RPBE//rev-vdW-DF2 predicts that the surface reaction CH2NH_ads → CHNH_ads + H_ads on single-crystal Ni(111) (remark: not checked against measurements) has an energy change of the surface reaction, each species adsorbed on its own of -0.31 eV.
rev-vdW-DF2 predicts that the reaction Rh(acac)(cod)* + O* → Rh(CH3C(O)CHC(CH2)O)(cod)* + OH* on Rh(111) (acac: acetylacetonate, cod: 1,5-cyclooctadiene) (remark: this method puts whole depositions too far uphill) has an energy change of the surface reaction, each species adsorbed on its own of -0.01 eV.
RPBE//rev-vdW-DF2 predicts that the reaction CH* → C* + H* on Si-terminated C54-TiSi2(111) (remark: not checked against measurements; the surface itself rearranges) has an energy change of the surface reaction, each species adsorbed on its own of 0.24 eV.
rev-vdW-DF2 gives the surface reaction CCHO_ads → CCO_ads + H_ads on single-crystal Mo(111) (remark: not checked against measurements) an energy change of the surface reaction, each species adsorbed on its own of -0.27 eV.